Computed values

AlN(0001), with three F for every four top Al atoms, surface N atom (bonded to Al, and to C of the adsorbate; 0.2 Å below the adsorbate-free surface's top heavy atom) beside reacted CF2 (split into C (on Al and N) and 2 × F (on Al)), coverage 1.00 per nm²; r2SCAN ΔSCF on r2SCAN+rVV10 geometries (remark: its lab check passed, but had no case like this; the slab has an unscreened polarization field; other products may be lower); final-state (screening) contribution to the N 1s binding energy shift from the substrate line 0.97 eV